Within r2SCAN+rVV10, Au(111) on GeO2(100) (rutile structure) is found to have an equilibrium interfacial distance d_0 of 2.64 Å.

Within r2SCAN+rVV10, TeO2(101) with a Ti(0001) overlayer (remark: the interface didn't stay intact) is found to have an equilibrium interfacial distance d_0 of 1.05 Å.

Within r2SCAN+rVV10, LiGaO2(010) with a CuZn(110) overlayer is found to have an equilibrium interfacial distance d_0 of 1.82 Å.

Within r2SCAN+rVV10, RuAl(110) on Y2O3(110) (bixbyite structure) is found to have an equilibrium interfacial distance d_0 of 2.14 Å.

Within r2SCAN+rVV10, C-terminated WC(0001) with an Y(0001) overlayer is found to have an equilibrium interfacial distance d_0 of 1.43 Å.

Ag(111) on Sr-ended SrZrO3(010) (orthorhombic perovskite structure) was studied in r2SCAN+rVV10, where its equilibrium interfacial distance d_0 equals 2.68 Å.

LiF(110) with a Ru(0001) overlayer was studied in r2SCAN+rVV10, where its equilibrium interfacial distance d_0 equals 2.48 Å.

Within r2SCAN+rVV10, baddeleyite-structured HfO2(−111) with a Rh(111) overlayer is found to have an equilibrium interfacial distance d_0 of 1.79 Å.